Q: What does BEEF-vdW, on RPBE's structures give for the (0001) surface plane of intermetallic DyPt₄In₄ in P6₃/mmc, No. 194 (slab: large)?
A: The BEEF-vdW carbon adsorption energy E_ads is 3.986 eV, the CH₃ adsorption energy (BEEF-vdW) is 0.65 eV and the difference in adsorption energies (C minus CH₃) at the BEEF-vdW level is 3.33 eV.

Task: estimate the BEEF-vdW, on RPBE's structures result for the (110) surface of HfZr2Ni4Sb4 in P-42m (slab: large).
Answer: BEEF-vdW carbon adsorption energy E_ads 2.52 eV, CH₃ adsorption energy (BEEF-vdW) 0.02 eV and difference in adsorption energies (C minus CH₃) at the BEEF-vdW level 2.50 eV

Task: estimate the BEEF-vdW, on RPBE's structures result for the (111) surface plane of Pd₆CuTe (palladium copper telluride) in Fm3̄m, No. 225 (slab: large).
Answer: BEEF-vdW carbon adsorption energy E_ads 2.33 eV, CH₃ adsorption energy (BEEF-vdW) 0.78 eV and difference in adsorption energies (C minus CH₃) at the BEEF-vdW level 1.55 eV

Task: estimate the BEEF-vdW, on RPBE's structures result for the (100) surface plane of Y₂PdGe (yttrium palladium germanide) in P2₁/m, No. 11.
Answer: BEEF-vdW carbon adsorption energy E_ads 2.63 eV, CH₃ adsorption energy (BEEF-vdW) 0.26 eV and difference in adsorption energies (C minus CH₃) at the BEEF-vdW level 2.37 eV

Q: What does BEEF-vdW, on RPBE's structures give for the (111) surface of Cu2PdGa in P4/mmm (remark: relaxed again to a volume 8% larger than its try's)?
A: The BEEF-vdW carbon adsorption energy E_ads is 3.86 eV, the CH₃ adsorption energy (BEEF-vdW) is 1.02 eV and the difference in adsorption energies (C minus CH₃) at the BEEF-vdW level is 2.84 eV.